Relaxed structures from a DFT study of these cases:
- HfCl4 adsorbed on a full inhibitor layer of butanethiol (bound by BuSH → C4H9S* + ½ H2; 5.7 per nm²) on bare Ir(111)
- the reaction [C4H9S]* + HfCl4 → Cl* + [C4H9S]HfCl3 at a full inhibitor layer of butanethiol (bound by BuSH → C4H9S* + ½ H2; 5.7 per nm²) on bare Ir(111)
- HfCl4 adsorbed on a full inhibitor layer of butanethiol (bound by BuSH → C4H9S* + ½ H2; 5.7 per nm²), less one molecule per cell, on bare Ir(111)
- the reaction HfCl4 → HfCl3* + Cl* at a full inhibitor layer of butanethiol (bound by BuSH → C4H9S* + ½ H2; 5.7 per nm²), less one molecule per cell, on bare Ir(111)
- the reaction [C4H9S]* + HfCl4 → Cl* + [C4H9S]HfCl3 at a full inhibitor layer of butanethiol (bound by BuSH → C4H9S* + ½ H2; 5.7 per nm²), less one molecule per cell, on bare Ir(111)

They can include metastable forms and reference structures, such as a clean host or a free molecule. Learned potentials proposed many of the starting structures, and made any amorphous part.

A slab (C28ClH63Ir100S7), relaxed in r2SCAN+rVV10 with the first 50 atoms held:
199
Lattice="13.5546 0 0 -6.7773 11.7386 0 0 0 30" pbc="T T F"
Ir 0 1.565 6
Ir 2.711 1.565 6
Ir 5.422 1.565 6
Ir 8.133 1.565 6
Ir 10.844 1.565 6
Ir -1.355 3.913 6
Ir 1.356 3.913 6
Ir 4.066 3.913 6
Ir 6.777 3.913 6
Ir 9.488 3.913 6
Ir -2.711 6.261 6
Ir 0 6.261 6
Ir 2.711 6.261 6
Ir 5.422 6.261 6
Ir 8.133 6.261 6
Ir -4.066 8.608 6
Ir -1.355 8.608 6
Ir 1.356 8.608 6
Ir 4.066 8.608 6
Ir 6.777 8.608 6
Ir -5.422 10.956 6
Ir -2.711 10.956 6
Ir 0 10.956 6
Ir 2.711 10.956 6
Ir 5.422 10.956 6
Ir 1.355 0.783 8.213
Ir 4.066 0.783 8.213
Ir 6.777 0.783 8.213
Ir 9.488 0.783 8.213
Ir 12.199 0.783 8.213
Ir 0 3.13 8.213
Ir 2.711 3.13 8.213
Ir 5.422 3.13 8.213
Ir 8.133 3.13 8.213
Ir 10.844 3.13 8.213
Ir -1.356 5.478 8.213
Ir 1.355 5.478 8.213
Ir 4.066 5.478 8.213
Ir 6.777 5.478 8.213
Ir 9.488 5.478 8.213
Ir -2.711 7.826 8.213
Ir 0 7.826 8.213
Ir 2.711 7.826 8.213
Ir 5.422 7.826 8.213
Ir 8.133 7.826 8.213
Ir -4.066 10.174 8.213
Ir -1.355 10.174 8.213
Ir 1.355 10.174 8.213
Ir 4.066 10.174 8.213
Ir 6.777 10.174 8.213
Ir 0.002 0.004 10.37
Ir 5.411 0.005 10.427
Ir 10.853 0.007 10.421
Ir -1.346 2.348 10.393
Ir 4.067 2.339 10.379
Ir 6.787 2.345 10.414
Ir 9.49 2.343 10.388
Ir 1.355 2.355 10.394
Ir -0.011 4.706 10.415
Ir 2.716 4.709 10.4
Ir 5.434 4.693 10.383
Ir 8.133 4.691 10.439
Ir 10.841 4.695 10.376
Ir -4.069 7.045 10.382
Ir -1.353 7.048 10.383
Ir 1.362 7.043 10.39
Ir 4.066 7.048 10.383
Ir 6.783 7.038 10.376
Ir -5.406 9.403 10.413
Ir -0.004 9.387 10.378
Ir 2.721 9.402 10.414
Ir 5.416 9.398 10.421
Ir -4.063 11.727 10.417
Ir 1.357 11.737 10.387
Ir -2.714 9.393 10.462
Ir 2.72 1.606 12.546
Ir 4.021 3.922 12.524
Ir -2.716 6.245 12.52
Ir 5.448 6.239 12.544
Ir 1.354 8.647 12.519
Ir 6.745 8.601 12.519
Ir -0.031 10.927 12.528
Ir 8.131 1.501 12.624
Ir 0.037 1.588 12.615
Ir 5.4 1.584 12.644
Ir 10.833 1.575 12.567
Ir 1.349 3.928 12.56
Ir 6.782 3.914 12.647
Ir 9.488 3.917 12.57
Ir -1.326 3.965 12.62
Ir 0.006 6.259 12.642
Ir -1.363 8.585 12.643
Ir -5.406 10.946 12.597
Ir 5.39 10.928 12.628
Ir 2.723 6.237 12.656
Ir 8.118 6.253 12.656
Ir -4.083 8.595 12.651
Ir 4.068 8.601 12.657
Ir 2.678 10.942 12.672
Ir -2.717 10.97 12.662
S 13.478 0.048 14.291
S 10.896 3.157 14.383
S 6.132 2.722 14.533
S 3.771 7.209 14.478
S 8.845 7.383 14.546
S -0.376 7.585 14.496
S 8.868 0.394 14.588
H -0.071 10.991 14.879
H 4.167 4.142 14.975
H 6.778 8.641 14.952
Cl -2.777 11.11 15.044
H -2.268 6.224 15.118
H 9.434 4.845 15.337
H 1.924 8.479 15.376
H 0.67 2.61 15.467
C 0.788 11.225 15.526
H 8.832 3.202 15.603
C 4.86 3.541 15.579
C 7.513 8.118 15.584
C 9.713 3.846 15.675
C -1.458 6.69 15.685
H 12.134 1.274 15.81
C 2.726 7.899 15.83
H 1.277 10.281 15.776
C -0.426 0.833 15.93
H 4.296 2.726 16.044
H 6.195 5.144 16.04
H 7.007 7.259 16.037
H -0.812 5.9 16.083
H -5.009 9.92 16.107
H 1.624 1.373 16.274
C 0.638 1.856 16.264
H 2.28 7.028 16.323
H -2.502 8.455 16.277
H 3.885 9.643 16.279
H 6.363 0.971 16.514
C 5.614 4.391 16.588
C 8.131 9.042 16.616
H 13.089 0.018 16.654
C 7.082 0.194 16.785
C -1.972 7.626 16.757
C 3.588 8.71 16.777
H -2.292 4.441 17.031
H 4.514 8.164 16.992
H 8.621 1.647 17.149
H 6.342 3.759 17.113
C 10.328 3.87 17.056
H 4.011 5.729 17.078
H -4.573 8.541 17.092
H -0.178 8.758 17.08
H 1.597 4.259 17.19
H 6.244 9.873 17.237
H 10.584 2.856 17.383
H -2.714 7.079 17.355
H -0.26 11.188 17.359
C 0.361 2.529 17.606
H -0.599 3.049 17.551
C 4.711 5.074 17.607
C 8.177 0.79 17.662
H 9.048 5.488 17.666
C -0.895 8.184 17.677
C 7.148 9.466 17.699
H 8.988 0.066 17.791
H 1.947 9.558 17.894
C 1.465 3.507 17.973
H 2.417 2.981 18.082
H 8.469 3.905 18.143
H 4.105 4.323 18.119
C 9.374 4.516 18.059
H 6.15 6.604 18.136
H -0.328 7.36 18.128
C 2.877 9.013 18.094
H -5.431 11.358 18.11
H 6.819 8.586 18.261
H -2.065 9.886 18.318
H 0.26 1.77 18.39
C 5.507 5.872 18.63
H 2.575 8.068 18.563
H 4.095 10.739 18.591
C -5.791 10.48 18.654
C -1.49 9.07 18.763
H 6.827 1.938 18.912
H 1.259 4.025 18.912
C 7.645 1.22 19.022
C 3.751 9.81 19.054
H 6.152 5.217 19.222
H -4.932 10.049 19.174
H 4.853 6.412 19.319
H 4.639 9.239 19.336
C 10.014 4.697 19.428
H -2.66 5.344 19.363
H -2.168 8.498 19.404
H -0.718 9.507 19.4
H 7.047 10.815 19.408
H 7.252 0.364 19.577
H 8.421 1.688 19.631
H 10.339 3.739 19.839
H 3.212 10.071 19.966
H 9.321 5.149 20.139
